| Formula | Symmetry | System | Theory | Remark | Result |
|---|---|---|---|---|---|
| SnGeGaSb3Te8 | #6 | - | DFT-LDA | - | DOS within ~0.4 eV of E_F 0.401 states/eV per atom |
| Ga3InSe4 | #8 | biaxially strained by -1.6% in the (100) plane | PET-MAD-S 1.6+D3(BJ) (machine-learned potential) | - | V/N 25 Å³/atom |
| rhombohedral Cr2Se3 | - | +2.4% biaxial strain parallel to (0001), zero out-of-plane strain | GGA-PBE | doubtful | DOS within ~0.2 eV of E_F 0.148 states/eV per atom; spin polarization ratio near the Fermi energy 97.23 % |
| Sc2Ca2CAs2 | #187 | uniaxially strained by +1.2% along [0001] | r2SCAN meta-GGA | - | strain energy per atom 1.247 meV atom⁻¹; uniaxial normal stress (compression negative) 1.462 GPa |
| CoHgPt2O4 | #10 | - | PBE+rVV10L | - | calculated band gap 0.0 eV |
| Pt6GeTa | P4/mmm | at 1.5 GPa | GGA-PBEsol | - | V/N 15 Å³/atom |
| AuSiAs | #216 | using the NiSiAs cell parameters | WC | doubtful | DOS within ~0.2 eV of E_F 0.138 states/eV per atom |
| Ba2PbSnO6 | Fm-3m | - | GGA-PBE | - | V/N 16 Å³/atom |
| TiNbN2 | #187 | - | MS2 | - | DOS within ~0.2 eV of E_F 0.633 states/eV per atom; average Fermi velocity 2.422 10⁵ m/s |
| InZn3Co4Sc4 | #38 | - | GGA-PBE | - | V/N 16 Å³/atom |
| Mg4SnO5 | R-3m | - | GGA-PBE | - | hole effective mass m_h* harmonically averaged over directions 1.862 mₑ |
| In2GaSe3 | C2/m | -4.5% biaxial strain in the (001) plane, other dimensions held | HSE06@PBE | - | calculated band gap 1.6 eV |